Computed values

triclinic C12H10I3N2Sb (#2)
functional: r2SCAN+rVV10
VB1–VB2 splitting: 0.21 eV

monoclinic CaBeOsO5 (#15)
functional: r²SCAN
E_form: -2.1 eV per atom

orthorhombic Hf2CuAl (#38)
functional: r²SCAN
free-carrier plasma frequency: 4.13 eV
r.m.s. Fermi speed: 3.69 ×10⁵ m/s
ρλ: 11.6 ×10⁻¹⁶ Ω m²
ħω_p,min: 3.15 eV
ħω_p (max): 5.24 eV
ρλ along the most favorable axis: 7.96 ×10⁻¹⁶ Ω m²

Sr2NiRhO5 (Cc)
functional: r2SCAN+U
magnetic moment per atom: 0.0 μ_B/atom

trigonal Ba2HOBr (#156)
functional: r2SCAN+rVV10
bulk modulus B: 39 GPa

rhombohedral K2TlNiF6 (#148)
functional: r2SCAN+U
electron density-of-states effective mass: 1.3 m₀
effective DOS N_c (T = 300 K): 3.5e+19 cm^-3
ΔE to next CB (same spin): 0.00 eV
hole effective mass: 2.7 m₀
m_h* (DOS): 3.8 m₀
effective density of states in the valence band at 300 K: 1.9e+20 cm^-3

tetragonal Au2ZnGa (#123)
functional: r²SCAN
average volume per atom: 16 Å³ per atom

orthorhombic Sc3Zn2Sn (#65)
functional: r²SCAN
free-carrier plasma frequency: 3.08 eV
r.m.s. Fermi speed: 3.60 ×10⁵ m/s
ρλ: 20.8 ×10⁻¹⁶ Ω m²
ħω_p,min: 2.19 eV
ħω_p (max): 3.61 eV
ρλ along the most favorable axis: 15.1 ×10⁻¹⁶ Ω m²